Simulation summary

When a full inhibitor layer of butanoic acid (bound by nPrCOOH + OH* → C4H7O2* + H2O) on amorphous SiO2 surface bearing 4.1 OH groups per nm² (1.45 nm² supercell, coverage of 3.4 molecules/nm²) is calculated with HSE06-D3(BJ)//r2SCAN+rVV10 (remark: r2SCAN+rVV10 missed its lab check on layers' densities and losses; one patch of a glass that a learned potential made; the slab has a lower form), the mean reaction energy per molecule is -0.04 eV and the reaction energy of putting back the most weakly held molecule is 0.00 eV. We ran ωB97M-V//r2SCAN+rVV10 on a full inhibitor layer of butylphosphonic acid (bound by BuPO3H2 + OH* → PC4H10O3* + H2O) on amorphous HfO2 surface bearing 6.7 OH groups per nm² (1.19 nm² supercell, coverage of 3.3 molecules/nm²) (remark: r2SCAN+rVV10 missed its lab check on layers' densities and losses; one patch of a glass that a learned potential made; sensitive to the site; some protons have moved) and found that its mean reaction energy per molecule is -1.88 eV and its reaction energy of putting back the most weakly held molecule is -1.49 eV. We ran RPBE//r2SCAN+rVV10 on a full inhibitor layer of butyl(dimethylamino)dimethylsilane (bound by SiMe2(nBu)(NMe2) → SiC8H20N* + ½ H2) on bare Mo(110) (1.54 nm² cell, 2.0 molecules per nm²) (remark: r2SCAN+rVV10 missed its lab check on layers' densities and losses) and found that its mean reaction energy per molecule is 1.03 eV and its reaction energy of putting back the most weakly held molecule is 1.70 eV. We ran r2SCAN+rVV10 on a full inhibitor layer of N,N-dimethylaniline (bound by PhNMe2 → C8H10N* + ½ H2) on bare Ru(0001) slab (1.57 nm² supercell, coverage of 1.9 molecules/nm²) (remark: this method missed its lab check on layers' densities and losses) and found that its mean reaction energy per molecule is -2.64 eV and its reaction energy of putting back the most weakly held molecule is -2.08 eV. We ran optB88-vdW//r2SCAN+rVV10 on a full inhibitor layer of butanethiol (bound by BuSH + NH2* → C4H9S* + NH3) on non-crystalline Si3N4 with 4.3 surface NH2 and 4.3 surface NH per square nanometer (1.16 nm² supercell, coverage of 2.6 molecules/nm²) (remark: r2SCAN+rVV10 missed its lab check on layers' densities and losses; one patch of a glass that a learned potential made; the slab has a lower form; this layer may not form) and found that its mean reaction energy per molecule is -0.51 eV and its reaction energy of putting back the most weakly held molecule is -0.56 eV. When a full inhibitor layer of (dimethylamino)dimethyl(octyl)silane (bound by SiMe2(nOct)(NMe2) + H* → SiC10H23* + C2H7N) on amorphous Al2O3 with 7.2 OH per nm² (1.11 nm² cell, 2.7 molecules per nm²) is calculated with r2SCAN+rVV10 (remark: this method missed its lab check on layers' densities and losses; one patch of a glass that a learned potential made; the slab has a lower form), the mean reaction energy per molecule is -1.37 eV and the reaction energy of putting back the most weakly held molecule is -1.30 eV. When a full inhibitor layer of trichloro(propyl)silane (bound by Si(nPr)Cl3 → SiC3H7Cl2* + Cl*) on bare Cu(111) (1.48 nm² cell, 2.0 molecules per nm²) is calculated with RPBE//r2SCAN+rVV10 (remark: r2SCAN+rVV10 missed its lab check on layers' densities and losses), the mean reaction energy per molecule is 0.79 eV and the reaction energy of putting back the most weakly held molecule is 1.11 eV. When a full inhibitor layer of 1-octanethiol (bound by OctSH → C8H17S* + ½ H2) on bare W(110) slab (1.48 nm² supercell, coverage of 6.1 molecules/nm²) is calculated with rev-vdW-DF2//r2SCAN+rVV10 (remark: r2SCAN+rVV10 missed its lab check on layers' densities and losses), the mean reaction energy per molecule is -2.74 eV and the reaction energy of putting back the most weakly held molecule is -3.02 eV.